Calculated properties

dangling orbital on nitrogen bridging two Si atoms close to where nitrided SiO2 meets the (110) face of silicon, 0.3 Å into the amorphous SiO2 from interface 2, total charge +1, reaction: among the atoms of N-H + H on an anion, a step that breaks Si-Si, Si-H, Si-H and N-H and forms Si-N, Si-Si and H-H by HISS + transition-state theory with a kT/h prefactor (remark: one path at one site in one model; a more direct path may be much lower; a lower spin state wasn't relaxed; not checked against measurements) → log10(k_forward [s⁻¹]), ZPE included, at 125 °C -15.2, log10(k_forward [s⁻¹]), ZPE included, at 400 °C -3.5, log10(k_rev/s⁻¹) with zero-point energy correction at 125 °C -11.0, log10(k_rev/s⁻¹) with zero-point energy correction at 400 °C -1.0
•C≡Si_3 centre near the polar-face 4H-SiC/SiO2 interface, 0.8 Å into the 4H-SiC from interface 2, the C face, (000-1), of 4H-SiC against SiO2, total charge 0, reaction: C-H + H′2 → C-H′ + HH′ by RPBE + transition-state theory with a kT/h prefactor (remark: one path at one site in one model; the same calculation in HSE06 missed its lab check) → log10(k_forward [s⁻¹]), ZPE included, at 125 °C -31.3, log10(k_forward [s⁻¹]), ZPE included, at 400 °C -13.0, log10(k_rev/s⁻¹) with zero-point energy correction at 125 °C -31.3, log10(k_rev/s⁻¹) with zero-point energy correction at 400 °C -13.0